* Ag1 S1 (space group P6₃/mmc): r2SCAN meta-GGA formation enthalpy -0.06 eV per atom
* C₂₁H₁₄ClNO (space group P-1): r2SCAN+rVV10 effective hole mass 8° away from the [10−1] direction 7.0 mₑ, hole effective mass at 24° from the normal to the bc plane 30 mₑ, hole effective mass at 6° from the normal to the ac plane 42 mₑ